First-principles data

With DFT (PBE), we obtain for a neutral missing Ge atom (v_Ge) (site 2 of 3) in Ge5Si9 (C2, monoclinic) (cell size N_atoms = 28) an average outward relaxation of the first-neighbor shell around the defect of -0.388 Å and a displacement d_max of the most displaced host atom of 0.558 Å.
Calculations on a neutral Se-on-Te antisite (next to 2 Mo and 1 W) in W3MoSe6Te2 (Pm) (24-atom cell) with PBE+D3(BJ) yield an average outward relaxation of the first-neighbor shell around the defect of -0.038 Å and a displacement d_max of the most displaced host atom of 0.042 Å.
With DFT (PBE), we obtain for a neutral missing Mg atom (v_Mg) in Cd3Mg2O5 (C2/m, monoclinic) (cell size N_atoms = 30) an average outward relaxation of the first-neighbor shell around the defect of 0.246 Å and a displacement d_max of the most displaced host atom of 0.302 Å.
With DFT (r2SCAN), we obtain for a neutral missing Si atom (v_Si) in MoWCSi (P3m1, trigonal) (cell size N_atoms = 36) an average outward relaxation of the first-neighbor shell around the defect of 0.000 Å and a displacement d_max of the most displaced host atom of 0.124 Å.
Calculations on neutral antisite Al on the In sublattice (Al_In) (site 1 of 2) in AlGa3In2N6 (P3m1, trigonal) (cell size N_atoms = 36) with DFT (PBE) yield an average outward relaxation of the first-neighbor shell around the defect of -0.213 Å and a displacement d_max of the most displaced host atom of 0.249 Å.
With DFT (PBEsol), we obtain for neutral antisite N on the C sublattice (N_C) in Zr2Hf2CN3 (P-6m2, hexagonal) (cell size N_atoms = 32) an average outward relaxation of the first-neighbor shell around the defect of 0.007 Å and a displacement d_max of the most displaced host atom of 0.042 Å.
Calculations on a neutral missing H atom (v_H) in δ-NbH2 (cell size N_atoms = 48) with DFT (r2SCAN) yield an average outward relaxation of the first-neighbor shell around the defect of -0.033 Å and a displacement d_max of the most displaced host atom of 0.033 Å.
Calculations on a neutral missing Al atom (v_Al) in AlInO3 (P63/mmc, hexagonal) (cell size N_atoms = 30) with DFT (PBEsol) yield an average outward relaxation of the first-neighbor shell around the defect of 0.196 Å and a displacement d_max of the most displaced host atom of 0.250 Å.
With DFT (PBEsol), we obtain for neutral antisite Zn on the Hg sublattice (Zn_Hg) in HgZn2SeTe2 (P3m1, trigonal) (cell size N_atoms = 24) an average outward relaxation of the first-neighbor shell around the defect of -0.156 Å and a displacement d_max of the most displaced host atom of 0.187 Å.
With DFT (PBE), we obtain for a neutral missing Mo atom (v_Mo) in MoNbCN (P3m1, trigonal) (cell size N_atoms = 36) an average outward relaxation of the first-neighbor shell around the defect of 0.113 Å and a displacement d_max of the most displaced host atom of 0.143 Å.
With DFT (PBEsol), we obtain for a neutral missing Cs atom (v_Cs) in α-CsCl (cell size N_atoms = 32) an average outward relaxation of the first-neighbor shell around the defect of 0.120 Å and a displacement d_max of the most displaced host atom of 0.225 Å.
Calculations on a neutral Na vacancy in NaCuSe (P4/nmm) (24-atom cell) with DFT (r2SCAN) yield an average outward relaxation of the first-neighbor shell around the defect of -0.039 Å and a displacement d_max of the most displaced host atom of 0.102 Å.
Calculations on a neutral Se-on-Hf antisite in HfMoSe3Te (P3m1) (24-atom cell) with r2SCAN+rVV10 yield an average outward relaxation of the first-neighbor shell around the defect of 0.119 Å and a displacement d_max of the most displaced host atom of 0.220 Å.
Calculations on a neutral S vacancy (site 1 of 2) in TaS2 (R-3m) (24-atom cell) with PBE+D3(BJ) yield an average outward relaxation of the first-neighbor shell around the defect of -0.048 Å and a displacement d_max of the most displaced host atom of 0.084 Å.
With DFT (PBEsol), we obtain for a neutral missing O atom (v_O) in calcite (CaCO3) (cell size N_atoms = 40) an average outward relaxation of the first-neighbor shell around the defect of -0.285 Å and a displacement d_max of the most displaced host atom of 0.285 Å.
Calculations on neutral antisite Al on the As sublattice (Al_As) in Al2AsP (P-4m2, tetragonal) (cell size N_atoms = 32) with DFT (PBE) yield an average outward relaxation of the first-neighbor shell around the defect of 0.091 Å and a displacement d_max of the most displaced host atom of 0.170 Å.
Calculations on a neutral missing W atom (v_W) in MoWTe4 (P-6m2, hexagonal) (cell size N_atoms = 24) with rev-vdW-DF2 yield an average outward relaxation of the first-neighbor shell around the defect of -0.079 Å and a displacement d_max of the most displaced host atom of 0.269 Å.
Calculations on neutral antisite C on the Mo sublattice (C_Mo) (site 1 of 2) in MoSi2C3 (P3m1, trigonal) (cell size N_atoms = 48) with DFT (r2SCAN) yield an average outward relaxation of the first-neighbor shell around the defect of -0.414 Å and a displacement d_max of the most displaced host atom of 0.572 Å.
Calculations on a neutral missing Se atom (v_Se) (site 3 of 3) in Cd2SSe (P3m1, trigonal) (cell size N_atoms = 36) with DFT (PBEsol) yield an average outward relaxation of the first-neighbor shell around the defect of -0.514 Å and a displacement d_max of the most displaced host atom of 0.570 Å.
With DFT (PBE), we obtain for neutral antisite Mg on the Zr sublattice (Mg_Zr) in TiZrMg2S6 (R3, rhombohedral) (cell size N_atoms = 40) an average outward relaxation of the first-neighbor shell around the defect of 0.026 Å and a displacement d_max of the most displaced host atom of 0.132 Å.
Calculations on a neutral missing F atom (v_F) in NaRbF2 (R-3m, rhombohedral) (cell size N_atoms = 28) with DFT (r2SCAN) yield an average outward relaxation of the first-neighbor shell around the defect of 0.100 Å and a displacement d_max of the most displaced host atom of 0.127 Å.
With DFT (PBEsol), we obtain for neutral antisite Ge on the Se sublattice (Ge_Se) (next to 3 Ge and 3 Se) in GeSb2Se4 (R-3m, rhombohedral) (cell size N_atoms = 28) an average outward relaxation of the first-neighbor shell around the defect of -0.112 Å and a displacement d_max of the most displaced host atom of 0.280 Å.
With DFT (r2SCAN), we obtain for a neutral missing S atom (v_S) (next to 2 Re and 1 Ta) in ReTaS2Te2 (Imm2, orthorhombic) (cell size N_atoms = 24) an average outward relaxation of the first-neighbor shell around the defect of -0.047 Å and a displacement d_max of the most displaced host atom of 0.153 Å.
Calculations on a neutral missing Ge atom (v_Ge) (site 3 of 3) in Ge3Si13 (Cm, monoclinic) (cell size N_atoms = 32) with DFT (PBE) yield an average outward relaxation of the first-neighbor shell around the defect of -0.246 Å and a displacement d_max of the most displaced host atom of 0.321 Å.
Calculations on a neutral Si-on-Ge antisite (site 8 of 9) in Ge3Si (Cm) (36-atom cell) with DFT (PBE) yield an average outward relaxation of the first-neighbor shell around the defect of -0.045 Å and a displacement d_max of the most displaced host atom of 0.048 Å.
With DFT (PBE), we obtain for neutral antisite Hf on the Os sublattice (Hf_Os) in OsHf (R-3m, rhombohedral) (32-atom supercell at +2% (111) epitaxial strain) an average outward relaxation of the first-neighbor shell around the defect of 0.067 Å and a displacement d_max of the most displaced host atom of 0.071 Å.
With DFT (PBEsol), we obtain for neutral antisite Al on the Mg sublattice (Al_Mg) in Al3Mg (Cmmm, orthorhombic) (cell size N_atoms = 32) an average outward relaxation of the first-neighbor shell around the defect of -0.028 Å and a displacement d_max of the most displaced host atom of 0.034 Å.
Calculations on a neutral missing O atom (v_O) (next to 2 Nb) in NbAlPb2O6 (P4/mmm, tetragonal) (cell size N_atoms = 40) with DFT-LDA yield an average outward relaxation of the first-neighbor shell around the defect of 0.032 Å and a displacement d_max of the most displaced host atom of 0.092 Å.
Calculations on a neutral missing Si atom (v_Si) in TaSiC2 (P63mc, hexagonal) (cell size N_atoms = 32) with DFT (PBEsol) yield an average outward relaxation of the first-neighbor shell around the defect of 0.178 Å and a displacement d_max of the most displaced host atom of 0.184 Å.
With DFT-LDA, we obtain for a neutral missing Ge atom (v_Ge) (site 1 of 3) in Ge3Si3N8 (Pm, monoclinic) (cell size N_atoms = 28) an average outward relaxation of the first-neighbor shell around the defect of -0.054 Å and a displacement d_max of the most displaced host atom of 0.169 Å.
Calculations on a neutral Pt vacancy in SrPt2 (Fd-3m) (24-atom cell) with DFT (PBE) yield an average outward relaxation of the first-neighbor shell around the defect of 0.034 Å and a displacement d_max of the most displaced host atom of 0.077 Å.
Calculations on a neutral missing N atom (v_N) (next to 2 Ti and 4 Zr) in Ti2ZrN3 (I4/mmm, tetragonal) (cell size N_atoms = 30) with DFT (r2SCAN) yield an average outward relaxation of the first-neighbor shell around the defect of 0.028 Å and a displacement d_max of the most displaced host atom of 0.059 Å.